{"compound": "ordered In₀.₆Al₀.₄N", "space_group": "I4̄m2", "method": "mBEEF", "remark": "doubtful: it includes the strain energy of another functional's geometry", "formation energy from the elements [eV/atom]": -0.6}
{"compound": "Cs3TaSe2Po2", "space_group": "Fmm2", "method": "DFT-r2SCAN", "formation energy from the elements [eV/atom]": -1.1}
{"compound": "chalcopyrite ZnSiN₂", "method": "SevenNet-0 (machine-learned potential)", "formation energy from the elements [eV/atom]": -0.8}
{"compound": "Li3Ti3Ir3Sn2Si", "space_group": "Imm2", "method": "AM05", "formation energy from the elements [eV/atom]": -0.7}
{"compound": "Mo₅Ti₂Ta", "space_group": "I4/mmm", "method": "r2SCAN+SOC", "formation energy from the elements [eV/atom]": -0.1}
{"compound": "ZnBaGe", "space_group": "P6̄m2", "method": "DFT-HSE06", "remark": "doubtful: it includes the strain energy of another functional's geometry", "formation energy from the elements [eV/atom]": -0.5}
{"compound": "Si₃P₄", "space_group": "P31c", "method": "rev-vdW-DF2", "remark": "doubtful: it includes the strain energy of another functional's geometry", "formation energy from the elements [eV/atom]": 0.0}
{"compound": "MoP", "space_group": "P-6m2", "method": "MS1", "formation energy from the elements [eV/atom]": -0.6}
{"compound": "ordered Sc₀.₅Al₀.₅N", "space_group": "C2/m", "method": "mBEEF", "formation energy from the elements [eV/atom]": -1.6}
{"compound": "AlPtW", "space_group": "P4/nmm", "method": "LAK", "remark": "doubtful: it includes the strain energy of another functional's geometry", "formation energy from the elements [eV/atom]": -0.3}
{"compound": "AlMg₂Si", "space_group": "Amm2", "method": "DFT-HSE06", "remark": "doubtful: it includes the strain energy of another functional's geometry", "formation energy from the elements [eV/atom]": 0.0}
{"compound": "ordered Hg₀.₅Zn₀.₅S", "space_group": "R3m", "method": "r2SCAN+D3(BJ)-ATM", "formation energy from the elements [eV/atom]": -0.6}